[HSE06-D3(BJ)//r2SCAN+rVV10] a-SiO₂ with a surface OH coverage of 4.1 per nm², reaction O-H* + Ru(EtCp)(NC4H4) → O-Ru(EtCp)* + pyrrole (Ru(EtCp)(NC4H4) = (ethylcyclopentadienyl)(pyrrolyl)ruthenium) at a full inhibitor layer of bis(dimethylamino)dimethylsilane (bound by SiMe2(NMe2)2 + H* → SiC4H12N* + C2H7N; 2.1 per nm²), less one molecule per cell,, 1.45 nm² cell (remark: not checked against measurements; one patch of a glass that a learned potential made; the reference layer relaxed to a lower form; the slab has a lower form): reaction energy before product desorption, relative to the separated reactants = 0.05 eV, net reaction energy with reactants and products at infinite separation = 1.07 eV
[r2SCAN+rVV10] model Ru native oxide: disordered RuO₂ overlayer on Ru(0001), 3.8 OH per nm², reaction pyridine → C5H5N* (in which its C bonds to the surface's O), 1.57 nm² cell (remark: not checked against measurements; one patch of a glass that a learned potential made): reaction energy before product desorption, relative to the separated reactants = -0.39 eV
[RPBE//r2SCAN+rVV10] clean Ru(0001), reaction AlCl3 → AlCl2* + Cl*, 1.01 nm² cell (remark: not checked against measurements): reaction energy before product desorption, relative to the separated reactants = -1.25 eV
[rev-vdW-DF2] reaction Al(CH3CH(CH2)CH3)2(CH3)* → Al(CH3CH(CH2)CH3)(CH3)* + CH3CH(CH2)CH3* on Al-terminated Al3Ti(110) (remark: this method puts whole depositions too far uphill): reaction energy relative to isolated adsorbed species, without coadsorbate interactions = -0.30 eV
[r2SCAN+rVV10//rev-vdW-DF2] conversion of the ring species cyclo[C(CH₂)CCHCHCH]* to cyclo[C(CH)CCHCHCH]* with release of H* onto Pt(111) (remark: not checked against measurements): reaction energy relative to isolated adsorbed species, without coadsorbate interactions = 0.28 eV
[r2SCAN+rVV10//rev-vdW-DF2] the reaction Rh(CH3C(O)CHC(CH2)O)(acac)* → Rh(acac)* + CH3C(O)CHC(CH2)O* on Rh(111) precovered with 2.5 I per nm², 1.57 nm² cell, acac: acetylacetonate (remark: this method puts whole depositions too far uphill; the slab's lower magnetic state isn't used): reaction energy relative to isolated adsorbed species, without coadsorbate interactions = 0.58 eV
[RPBE//rev-vdW-DF2] CH₃C(CH₂)CH₃* ⟶ CH₃C(CH)CH₃* + H* at the Al-terminated (110) facet of γ-phase TiAl (remark: not checked against measurements): reaction energy relative to isolated adsorbed species, without coadsorbate interactions = 0.22 eV
[rev-vdW-DF2] dissociation of adsorbed CH₃N(CH₂)CH₃ into adsorbed CH₃N(CH₂)CH₂ and H on the Al/Rh-terminated RhAl(110) surface (remark: not checked against measurements): reaction energy relative to isolated adsorbed species, without coadsorbate interactions = -0.05 eV